Computed values

Re on Si's site in zinc-blende SiGe (F-43m) (an ordered alloy, charge 0, spin 1/2, about D2d symmetry, nucleus: Re with 4 Ge at 2.42 to 2.43 Å, part of the defect and with the most spin) was studied in DD-PBE0 on HSE06 geometries (remark: transition-metal guests' couplings missed their lab check; the orbital term is left out, and may be large), where its anisotropic ¹⁸⁷Re hyperfine constant b (A∥ = a + 2b) equals -156 MHz.